DFT results

Q: What does revPBE+D3(BJ) give for a neutral Al vacancy in In2AlN3 (Cmc21) (24-atom cell, from the pure elements) (remark: doubtful: it includes the strain energy of another functional's geometry)?
A: The formation energy is 8.95 eV.

Task: estimate the PET-MAD-S 1.6 (machine-learned potential) result for Ca_i^{×} in CaPbB4C4 (No. 97) (40-atom supercell, referenced to the pure elements).
Answer: formation energy 1.57 eV

Q: What does r2SCAN+rVV10 give for v_Cd^{×} (site 2 of 2) in ordered Cd0.4Hg0.2Zn0.4S (No. 160) (30-atom supercell, referenced to the pure elements) (remark: doubtful: it includes the strain energy of another functional's geometry)?
A: The formation energy is 4.04 eV.

Task: estimate the PBEsol result for O_i^{×} in ordered Zr0.5Ti0.5N (No. 166) (28-atom supercell, referenced to the pure elements).
Answer: formation energy 0.63 eV

Q: What does PET-OMAD-S+D3(BJ) (machine-learned potential) give for v_Sn^{×} in SrSnS3 (No. 62) (40-atom supercell, referenced to the pure elements)?
A: The formation energy is 4.03 eV.

Q: What does SevenNet-l3i5 (machine-learned potential) give for Li_i^{×} in IGZO (InGaZnO4) (No. 160) (28-atom supercell, referenced to the pure elements)?
A: The formation energy is -0.24 eV.

Task: estimate the PBE result for H_i^{×} in ordered W0.75Mo0.25S2 (No. 187) (48-atom supercell, referenced to the pure elements) (remark: doubtful: it includes the strain energy of another functional's geometry).
Answer: formation energy 1.84 eV

Q: What does revPBE give for v_Cd^{×} in ordered Cd0.5Zn0.5S0.5Se0.5 (No. 156) (36-atom supercell, referenced to the pure elements) (remark: doubtful: it includes the strain energy of another functional's geometry)?
A: The formation energy is 2.96 eV.